Calculated properties

Na2H2Te (space group C2/c) / PBEsol+D3(BJ) (remark: doubtful) / electron band mass 0.31 m0
IrCu2Al4 (space group Cmmm) / AM05 / N(E) within ~0.2 eV of EF 0.248 states/eV per atom
cuprokalininite (Cr2CuS4), Fd-3m symmetry before optimization / SCAN (remark: doubtful: it includes the strain energy of another functional's geometry) / E − E(I41/amd) -0.020 meV atom⁻¹
Lu2NbVO8 (space group C2), at 3 GPa / DFT-HSE06 / calculated band gap Eg 4.14 eV
In2NBi (space group P3m1) / SevenNet-l3i5 (machine-learned potential) / heat of formation 0.17 eV/atom
In5SrO8 (space group F-43m) / DFT-PBEsol / volume 14.7 Å3/atom
V2ReS6 (space group Cm), -0.75% uniaxial strain along [010] / HSE06+D3(BJ) / N(E) within ~0.2 eV of EF 0.320 states/eV per atom
Sn2Ca4S3O5 (space group Pm), -0.5% equibiaxial strain in (001) / DFT-r2SCAN (remark: doubtful) / direction-averaged hole mass mh (harmonic mean) 0.860 m0
Au7Ge (space group Fm-3m) / DFT-PBEsol (remark: without LO-TO splitting) / highest optical phonon frequency at Γ 153 cm^-1
Zn2Ag3CuSr4 (space group Cm), -1% equibiaxial strain in (001) / PET-OMat-S (machine-learned potential) / elastic strain energy 1.093 meV atom⁻¹ / mean in-plane stress σ∥ (positive = tensile) -0.610 GPa
Al2Cu3PdZr2 (space group P3m1) / r2SCAN+rVV10 / heat of formation -0.50 eV/atom
TiCoAl (space group P-62m) / DFT (LDA) / N(E) within ~0.2 eV of EF 0.556 states/eV per atom / spin polarization P close to the Fermi level 9.71 % / largest on-site spin moment 0.206 μ_B
Al2Ru (space group I4/mmm), +1% axial strain in the [110] direction / AM05 / elastic strain energy 1.300 meV atom⁻¹ / tension-positive uniaxial stress 3.061 GPa
Al4Ga2P3As3 (space group P3m1) / DFT (LDA) / volume 21.2 Å3/atom
Ga4NAs3 (space group Cm), pressure: 2.5 GPa / DFT-r2SCAN / N(E) within ~0.2 eV of EF 0.027 states/eV per atom
SnLi8SiO8 (space group Amm2) / mBJ / calculated minimum direct energy gap 5.353 eV